r2SCAN run on double perovskite Ba2CaTeO6 finished: elastic constant (C11) = 229 GPa, elastic constant (C12) = 61.9 GPa, elastic constant (C44) = 64.4 GPa
r2SCAN run on K2S2O7 (C2/c) finished: elastic constant (C46) = -4.7 GPa